Calculations on a 5-atom Mn cluster on bare TiN(100) (unreacted with the surface) with r2SCAN+rVV10 (remark: this method missed its lab check) yield an energy of the heaped or upright form less the flat-lying form of -0.35 eV.
Calculations on a 2-atom Mo cluster on monolayer MoS2 (unreacted with the surface) with rev-vdW-DF2 (remark: the same calculation in r2SCAN+rVV10 missed its lab check; rests on an intact structure that is metastable against reacting with the surface) yield an energy of the heaped or upright form less the flat-lying form of 0.37 eV.
With r2SCAN+rVV10, we obtain for a 6-atom Cu cluster on β-Si3N4(0001) with 6.0 Si-H and 6.0 NH per nm² (unreacted with the surface) (remark: this method missed its lab check; rests on an intact structure that is metastable against reacting with the surface; the flat form isn't level) an energy of the heaped or upright form less the flat-lying form of -0.77 eV.
Calculations on a 3-atom rhodium nucleus on the clean α-MoO3(010) surface (non-reacted adsorption configuration) with r2SCAN+rVV10 (remark: this method missed its lab check; may include a change of the surface itself; an atom lies within the surface) yield an energy of the heaped or upright form less the flat-lying form of 0.22 eV.
With PBEsol, we obtain for a 3-atom Cu cluster on graphene (unreacted with the surface) (remark: the same calculation in r2SCAN+rVV10 missed its lab check) an energy of the heaped or upright form less the flat-lying form of -0.58 eV.
Calculations on Ta_5 on ML 1T-HfS2 (non-reacted adsorption configuration) with rev-vdW-DF2 (remark: the same calculation in r2SCAN+rVV10 missed its lab check) yield an energy of the heaped or upright form less the flat-lying form of -1.01 eV.
With r2SCAN+rVV10, we obtain for a 5-atom Mn cluster on monolayer WSe2 (unreacted with the surface) (remark: this method missed its lab check; the program warned about an electronic state; its magnetic state differs between methods) an energy of the heaped or upright form less the flat-lying form of -0.51 eV.
With rev-vdW-DF2, we obtain for Al_6/hydroxylated α-Al2O3(0001) with 15.3 μ-OH per nm² (non-reacted adsorption configuration) (remark: the same calculation in r2SCAN+rVV10 missed its lab check; rests on an intact structure that is metastable against reacting with the surface; the flat form isn't level) an energy of the heaped or upright form less the flat-lying form of -1.32 eV.
Calculations on tin cluster containing 3 atoms, supported on copper(111) (non-reacted adsorption configuration) with r2SCAN+rVV10 (remark: this method missed its lab check) yield an energy of the heaped or upright form less the flat-lying form of 1.39 eV.
With HSE06+D3(BJ)//r2SCAN+rVV10, we obtain for Zn cluster with 6 atoms on H-covered Si(111), at one H per top Si atom (non-reacted adsorption configuration) (remark: the same calculation in r2SCAN+rVV10 missed its lab check; a larger cell may hold a lower, longer shape; rests on an intact structure that is metastable against reacting with the surface) an energy of the heaped or upright form less the flat-lying form of 0.09 eV.
With r2SCAN+rVV10, we obtain for Cu_2 cluster supported on a WS2 monolayer (non-reacted adsorption configuration) (remark: this method missed its lab check) an energy of the heaped or upright form less the flat-lying form of -0.11 eV.
Calculations on iridium cluster containing 6 atoms, supported on tantalum(110) (non-reacted adsorption configuration) with RPBE (remark: the same calculation in r2SCAN+rVV10 missed its lab check) yield an energy of the heaped or upright form less the flat-lying form of 3.06 eV.